## Mg4IrPtSi2 [P-6m2]
r2SCAN meta-GGA results
elastic constant C11: 265 GPa
elastic constant C12: 112 GPa
elastic constant C13: 40.5 GPa
elastic constant C33: 160 GPa
elastic constant C44: 68.9 GPa

## NaMnTeO6 [P-31c]
HSE06 hybrid DFT results
calculated smallest valence-to-conduction band separation at the same k-point: 0.98 eV
calculated fundamental gap including spin–orbit effects: 0.96 eV

## Y4Pd15Bi [P4/mmm]
r2SCAN meta-GGA results
real part ε_1 of the complex permittivity for 633 nm light: 11
imaginary part of the dielectric constant at a wavelength of 633 nm: 18

## KAg2Zn2Cl7 [R32]
r2SCAN+rVV10 results
EFG tensor eigenvalue V_zz for Zn: 1.84 ×10²¹ V/m²
(V_xx − V_yy)/V_zz at the Zn site: 0.00
Zn quadrupolar coupling magnitude: 5.42 MHz
maximum zinc nuclear quadrupole resonance (NQR) frequency: 1.62 MHz